tetragonal SrPtSnSiGe (space group P4mm), superlattice period 1 + 1
functional: r2SCAN
DOS within ~0.4 eV of E_F: 0.283 states/eV per atom

Hf2ZrTaW4Si4 (space group Amm2), 1 + 1 superlattice
functional: HSE06
DOS within ~0.4 eV of E_F: 0.510 states/eV per atom